When the gas-phase dissociative ionization e⁻ + WO2I2 → WO2I + I⁺ + 2 e⁻ is calculated with PBE0-D3(BJ)//ωB97X-D3(BJ) (remark: not checked against measurements; includes a large, rough spin-orbit shift), the Eth (thermochemical, 0 K) is 13.65 eV. We ran PBE0-D3(BJ)//ωB97X-D3(BJ) on dissociative electron attachment to gas-phase MoH(CO)2 yielding H⁻ and Mo(CO)2 (remark: not checked against measurements; a ground state's spin is unsure) and found that its Eth (thermochemical, 0 K) is 2.12 eV. When the reaction Nb(SH)4(g) + e⁻ → Nb(SH)3(g) + SH⁺(g) + 2e⁻ is calculated with ωB97M-V//ωB97X-D3(BJ) (remark: not checked against measurements), the Eth (thermochemical, 0 K) is 13.78 eV. We ran ωB97M-V//ωB97X-D3(BJ) on e + GeH3F → F + GeH3+ + 2e (dissociative ionization, gas phase) (remark: not checked against measurements) and found that its Eth (thermochemical, 0 K) is 13.22 eV. We ran ωB97M-V//ωB97X-D3(BJ) on the fragmentation of an isolated La(SH)3 molecule into La(SH)2⁻ and SH upon electron attachment (remark: not checked against measurements; a ground state's spin is unsure) and found that its Eth (thermochemical, 0 K) is 2.83 eV. We ran B2GP-PLYP-D3(BJ)//ωB97X-D3(BJ) on the gas-phase dissociative electron attachment e⁻ + InH(OMe) → InH⁻ + OCH3 (remark: not checked against measurements) and found that its Eth (thermochemical, 0 K) is 1.59 eV. We ran B2GP-PLYP-D3(BJ)//ωB97X-D3(BJ) on the gas-phase dissociative electron attachment e⁻ + BCl(NMe2) → BCl + NMe2⁻ (remark: not checked against measurements) and found that its Eth (thermochemical, 0 K) is 3.33 eV. We ran r2SCAN-D4//ωB97X-D3(BJ) on the gas-phase dissociative electron attachment e⁻ + MgH(tBu) → Mg(tBu)⁻ + H (remark: not checked against measurements) and found that its Eth (thermochemical, 0 K) is 1.82 eV. We ran r2SCAN-D4//ωB97X-D3(BJ) on e + C2F5COF → F + CF3CF2CO+ + 2e (dissociative ionization, gas phase) (parent molecule: pentafluoropropionyl fluoride) and found that its Eth (thermochemical, 0 K) is 13.69 eV. When e + SnCl3(OAc) → SnCl2(OAc)⁻ + Cl (gas-phase dissociative attachment, rearranged anion) is calculated with B2GP-PLYP-D3(BJ)//ωB97X-D3(BJ) (remark: not checked against measurements), the Eth (thermochemical, 0 K) is -0.41 eV. We ran PBE0-D3(BJ)//ωB97X-D3(BJ) on the gas-phase ion-pair formation e⁻ + Pd(allyl)(NH2) → Pd(NH2)⁻ + allyl⁺ + e⁻ (remark: not checked against measurements) and found that its Eth (thermochemical, 0 K) is 9.74 eV. We ran B2GP-PLYP-D3(BJ)//ωB97X-D3(BJ) on the gas-phase dissociative electron attachment e⁻ + FeI(CO) → Fe(CO)⁻ + I (remark: not checked against measurements) and found that its Eth (thermochemical, 0 K) is 3.05 eV. When the gas-phase dissociative ionization e⁻ + MnMe(CO)4 → MnMe(CO)3 + CO⁺ + 2 e⁻ is calculated with B2GP-PLYP-D3(BJ)//ωB97X-D3(BJ) (remark: not checked against measurements; a ground state's spin is unsure), the Eth (thermochemical, 0 K) is 15.75 eV. We ran ωB97M-V//ωB97X-D3(BJ) on the gas-phase dissociative electron attachment e⁻ + GeMeI3 → GeI3⁻ + CH3 (remark: not checked against measurements) and found that its Eth (thermochemical, 0 K) is -0.83 eV. When the gas-phase dissociative ionization e⁻ + AcOEt → CH3CHOC(O)CH3⁺ + H + 2 e⁻ (parent molecule: ethyl acetate) is calculated with B2GP-PLYP-D3(BJ)//ωB97X-D3(BJ) (remark: this method's mean absolute error is over its lab check's limit), the Eth (thermochemical, 0 K) is 10.64 eV. When the gas-phase dissociative electron attachment e⁻ + Al(C5Me5)Me → Al(C5Me5) + CH3⁻ is calculated with B2GP-PLYP-D3(BJ)//ωB97X-D3(BJ) (remark: not checked against measurements), the Eth (thermochemical, 0 K) is 1.09 eV. When the gas-phase dissociative ionization e⁻ + V(NMe2) → V⁺ + NMe2 + 2 e⁻ is calculated with CCSD(T)//ωB97X-D3(BJ) (remark: not checked against measurements), the Eth (thermochemical, 0 K) is 9.84 eV. When the NCO⁻ + In(NCO) fragmentation channel in DEA to gaseous In(NCO)2 is calculated with B2GP-PLYP-D3(BJ)//ωB97X-D3(BJ) (remark: not checked against measurements), the Eth (thermochemical, 0 K) is -1.84 eV. We ran B2GP-PLYP-D3(BJ)//ωB97X-D3(BJ) on e + SiF4(NH3) → F + SiF3(NH3)+ + 2e (dissociative ionization, gas phase) (remark: not checked against measurements) and found that its Eth (thermochemical, 0 K) is 12.25 eV. We ran ωB97M-V//ωB97X-D3(BJ) on dissociative electron attachment to gas-phase ReO3Cl yielding Cl⁻ and ReO3 (remark: not checked against measurements) and found that its Eth (thermochemical, 0 K) is 0.50 eV. We ran r2SCAN-D4//ωB97X-D3(BJ) on dissociative electron attachment to gas-phase C3F6 yielding F⁻ and CF3CFCF (parent molecule: hexafluoropropene) (remark: not checked against measurements) and found that its Eth (thermochemical, 0 K) is 2.01 eV. We ran B2GP-PLYP-D3(BJ)//ωB97X-D3(BJ) on the gas-phase dissociative ionization e⁻ + WCl5(OEt) → WCl4(OEt) + Cl⁺ + 2 e⁻ (remark: not checked against measurements) and found that its Eth (thermochemical, 0 K) is 15.40 eV. When the reaction CF3CH2OH(g) + e⁻ → CF2CH2OH⁻(g) + F(g) (parent molecule: 2,2,2-trifluoroethanol) is calculated with B2GP-PLYP-D3(BJ)//ωB97X-D3(BJ) (remark: not checked against measurements), the Eth (thermochemical, 0 K) is 4.22 eV. We ran r2SCAN-D4//ωB97X-D3(BJ) on the gas-phase dissociative ionization e⁻ + SiClI2 → SiClI + I⁺ + 2 e⁻ (remark: not checked against measurements) and found that its Eth (thermochemical, 0 K) is 12.14 eV. We ran PBE0-D3(BJ)//ωB97X-D3(BJ) on the gas-phase dissociative ionization e⁻ + InMe2(OCH2CF3) → InMe2 + OCH2CF3⁺ (rearranged) + 2 e⁻ (remark: not checked against measurements) and found that its Eth (thermochemical, 0 K) is 11.45 eV. When electron-impact polar dissociation of Ir(OH) gas to OH⁻ + Ir⁺ is calculated with ωB97M-V//ωB97X-D3(BJ) (remark: not checked against measurements; a ground state's spin is unsure), the Eth (thermochemical, 0 K) is 10.52 eV. We ran r2SCAN-D4//ωB97X-D3(BJ) on the gas-phase EI fragmentation pathway CuF(NH2) + e⁻ → [CuF]⁺ + NH2 + 2e⁻ (remark: not checked against measurements) and found that its Eth (thermochemical, 0 K) is 13.37 eV. When the electron-induced loss of a singly charged fluorine cation from gas-phase S2F2 leaving neutral SSF and 2 free electrons (parent molecule: disulfur difluoride) is calculated with r2SCAN-D4//ωB97X-D3(BJ) (remark: not checked against measurements), the Eth (thermochemical, 0 K) is 20.67 eV. We ran CCSD(T)//ωB97X-D3(BJ) on the fragmentation of an isolated CH2FCF2 molecule into CF2⁻ and CH2F upon electron attachment (parent molecule: 1,1,2-trifluoroethyl radical) (remark: not checked against measurements) and found that its Eth (thermochemical, 0 K) is 2.20 eV. We ran CCSD(T)//ωB97X-D3(BJ) on the gas-phase dissociative electron attachment e⁻ + GeHMe3 → GeMe3⁻ + H (remark: not checked against measurements) and found that its Eth (thermochemical, 0 K) is 2.41 eV. When the gas-phase dissociative ionization e⁻ + SiMe2(SiH3) → SiMe2⁺ + SiH3 + 2 e⁻ is calculated with PBE0-D3(BJ)//ωB97X-D3(BJ) (remark: not checked against measurements), the Eth (thermochemical, 0 K) is 10.02 eV. We ran CCSD(T)//ωB97X-D3(BJ) on the gas-phase dissociative ionization e⁻ + GeMeI2 → GeMeI⁺ + I + 2 e⁻ (remark: not checked against measurements) and found that its Eth (thermochemical, 0 K) is 9.87 eV.